Simulation summary

- isolated neutral Ne–Al diatomic system, lowest potential curve found, separated-atom asymptote set to zero: scalar-relativistic LDA (remark: not checked against measurements) V(r = 0.4 Å) 629.3 eV, V(r = 0.45 Å) 462.0 eV, V(r = 0.5 Å) 350.7 eV, V(r = 0.6 Å) 222.7 eV, V(r = 0.7 Å) 146.1 eV, V(r = 0.8 Å) 86.51 eV
- an isolated pair of neutral Cs and Tl atoms, lowest electronic state found, relative to the separate atoms: scalar-relativistic Hartree-Fock (remark: not checked against measurements) V(r = 0.4 Å) 9342.5 eV, V(r = 0.45 Å) 6570.5 eV, V(r = 0.5 Å) 4784.0 eV, V(r = 0.6 Å) 2693.2 eV, V(r = 0.7 Å) 1575.3 eV, V(r = 0.8 Å) 971.5 eV
- an isolated pair of neutral C and I atoms, lowest electronic state found, relative to the separate atoms: scalar-relativistic MP2 (remark: not checked against measurements) V(r = 0.2 Å) 6052.8 eV, V(r = 0.25 Å) 3760.2 eV, V(r = 0.3 Å) 2476.1 eV, V(r = 0.35 Å) 1723.4 eV, V(r = 0.4 Å) 1250.7 eV, V(r = 0.45 Å) 928.0 eV
- isolated neutral Sr–Tc diatomic system, lowest potential curve found, separated-atom asymptote set to zero: scalar-relativistic Hartree-Fock (remark: not checked against measurements) V(r = 1.3 Å) 54.90 eV, V(r = 1.4 Å) 36.56 eV, V(r = 1.5 Å) 24.73 eV, V(r = 1.6 Å) 17.14 eV, V(r = 1.8 Å) 8.690 eV, V(r = 2 Å) 4.979 eV
- isolated neutral Zn–Br diatomic system, lowest potential curve found, separated-atom asymptote set to zero: scalar-relativistic LDA (remark: not checked against measurements) V(r = 0.25 Å) 10636.1 eV, V(r = 0.3 Å) 6973.3 eV, V(r = 0.35 Å) 4607.3 eV, V(r = 0.4 Å) 3184.5 eV, V(r = 0.45 Å) 2286.3 eV, V(r = 0.5 Å) 1664.7 eV
- isolated neutral I–Ta diatomic system, lowest potential curve found, separated-atom asymptote set to zero: scalar-relativistic MP2 (remark: not checked against measurements; lacks spin-orbit coupling, which matters here; less sure, as one determinant describes the pair poorly) V(r = 2 Å) 1.555 eV, V(r = 2.4 Å) -2.907 eV
- isolated neutral Na–S diatomic system, lowest potential curve found, separated-atom asymptote set to zero: scalar-relativistic r²SCAN (remark: not checked against measurements) V(r = 1.5 Å) 5.970 eV, V(r = 1.6 Å) 3.412 eV, V(r = 1.8 Å) 0.198 eV, V(r = 2 Å) -1.396 eV, V(r = 2.2 Å) -2.318 eV
- isolated neutral S–Os diatomic system, lowest potential curve found, separated-atom asymptote set to zero: scalar-relativistic ωB97M-V (remark: not checked against measurements; lacks spin-orbit coupling, which matters here) V(r = 1.6 Å) 2.065 eV, V(r = 1.8 Å) -2.518 eV, V(r = 2 Å) -3.655 eV
- isolated neutral As–Rb diatomic system, lowest potential curve found, separated-atom asymptote set to zero: scalar-relativistic PBE0 (remark: not checked against measurements) V(r = 0.3 Å) 7873.8 eV, V(r = 0.35 Å) 5302.5 eV, V(r = 0.4 Å) 3700.5 eV, V(r = 0.45 Å) 2636.5 eV, V(r = 0.5 Å) 1941.3 eV, V(r = 0.6 Å) 1092.5 eV
- an isolated pair of neutral He and Tl atoms, lowest electronic state found, relative to the separate atoms: scalar-relativistic r²SCAN (remark: not checked against measurements) V(r = 0.35 Å) 750.1 eV, V(r = 0.4 Å) 531.5 eV, V(r = 0.45 Å) 384.5 eV, V(r = 0.5 Å) 283.9 eV
- an isolated pair of neutral Sn and Au atoms, lowest electronic state found, relative to the separate atoms: scalar-relativistic PBE0 (remark: not checked against measurements) V(r = 0.9 Å) 509.9 eV, V(r = 1 Å) 324.3 eV, V(r = 1.1 Å) 209.5 eV, V(r = 1.2 Å) 136.7 eV, V(r = 1.3 Å) 88.01 eV, V(r = 1.4 Å) 56.48 eV
- an isolated pair of neutral Li and Si atoms, lowest electronic state found, relative to the separate atoms: scalar-relativistic r²SCAN (remark: not checked against measurements) V(r = 1.2 Å) 8.380 eV, V(r = 1.3 Å) 6.072 eV, V(r = 1.4 Å) 4.295 eV, V(r = 1.5 Å) 2.529 eV, V(r = 1.6 Å) 1.159 eV, V(r = 1.8 Å) -0.625 eV
- isolated neutral Ca–Tc diatomic system, lowest potential curve found, separated-atom asymptote set to zero: scalar-relativistic PBE0 (remark: not checked against measurements) V(r = 0.6 Å) 867.6 eV, V(r = 0.7 Å) 519.3 eV, V(r = 0.8 Å) 306.1 eV, V(r = 0.9 Å) 183.0 eV, V(r = 1 Å) 113.1 eV, V(r = 1.1 Å) 71.38 eV
- isolated neutral Rb–Cs diatomic system, lowest potential curve found, separated-atom asymptote set to zero: scalar-relativistic Hartree-Fock (remark: not checked against measurements) V(r = 3.75 Å) 0.384 eV
- isolated neutral Fe–Ru diatomic system, lowest potential curve found, separated-atom asymptote set to zero: scalar-relativistic LDA (remark: not checked against measurements) V(r = 2 Å) -4.681 eV
- isolated neutral Cl–Xe diatomic system, lowest potential curve found, separated-atom asymptote set to zero: scalar-relativistic PBE0 (remark: not checked against measurements) V(r = 0.25 Å) 9503.4 eV, V(r = 0.3 Å) 6305.5 eV, V(r = 0.35 Å) 4254.7 eV, V(r = 0.4 Å) 2988.7 eV, V(r = 0.45 Å) 2177.2 eV, V(r = 0.5 Å) 1637.1 eV
- isolated neutral Kr–Te diatomic system, lowest potential curve found, separated-atom asymptote set to zero: scalar-relativistic Hartree-Fock (remark: not checked against measurements) V(r = 2.2 Å) 4.001 eV, V(r = 2.4 Å) 2.687 eV, V(r = 2.6 Å) 1.900 eV, V(r = 2.8 Å) 1.108 eV, V(r = 3 Å) 0.644 eV, V(r = 3.25 Å) 0.324 eV
- isolated neutral C–Br diatomic system, lowest potential curve found, separated-atom asymptote set to zero: scalar-relativistic r²SCAN (remark: not checked against measurements) V(r = 0.4 Å) 875.0 eV, V(r = 0.45 Å) 629.1 eV, V(r = 0.5 Å) 463.2 eV, V(r = 0.6 Å) 267.9 eV, V(r = 0.7 Å) 165.2 eV, V(r = 0.8 Å) 103.7 eV
- isolated neutral Co–Os diatomic system, lowest potential curve found, separated-atom asymptote set to zero: scalar-relativistic r²SCAN (remark: not checked against measurements) V(r = 0.8 Å) 400.2 eV, V(r = 0.9 Å) 230.4 eV
- isolated neutral V–Co diatomic system, lowest potential curve found, separated-atom asymptote set to zero: scalar-relativistic Hartree-Fock (remark: not checked against measurements) V(r = 0.2 Å) 11408.6 eV, V(r = 0.25 Å) 6927.2 eV, V(r = 0.3 Å) 4434.8 eV, V(r = 0.35 Å) 2995.4 eV, V(r = 0.4 Å) 2120.2 eV, V(r = 0.45 Å) 1540.9 eV
- isolated neutral B–Ne diatomic system, lowest potential curve found, separated-atom asymptote set to zero: scalar-relativistic PBE0 (remark: not checked against measurements) V(r = 0.05 Å) 10371.4 eV, V(r = 0.07 Å) 6649.6 eV, V(r = 0.1 Å) 3993.0 eV, V(r = 0.125 Å) 2815.5 eV, V(r = 0.15 Å) 2070.1 eV, V(r = 0.2 Å) 1223.0 eV
- isolated neutral Li–Zn diatomic system, lowest potential curve found, separated-atom asymptote set to zero: scalar-relativistic r²SCAN (remark: not checked against measurements) V(r = 2.2 Å) 0.148 eV, V(r = 2.4 Å) -0.108 eV, V(r = 2.6 Å) -0.223 eV
- isolated neutral Sc–La diatomic system, lowest potential curve found, separated-atom asymptote set to zero: scalar-relativistic ωB97M-V (remark: not checked against measurements) V(r = 0.3 Å) 7559.4 eV, V(r = 0.35 Å) 5106.6 eV, V(r = 0.4 Å) 3600.1 eV, V(r = 0.45 Å) 2623.5 eV, V(r = 0.5 Å) 1922.9 eV, V(r = 0.6 Å) 1054.5 eV
- an isolated pair of neutral Ar and As atoms, lowest electronic state found, relative to the separate atoms: scalar-relativistic PBE0 (remark: not checked against measurements) V(r = 0.5 Å) 1154.0 eV, V(r = 0.6 Å) 631.9 eV, V(r = 0.7 Å) 377.6 eV, V(r = 0.8 Å) 242.7 eV, V(r = 0.9 Å) 161.8 eV, V(r = 1 Å) 109.0 eV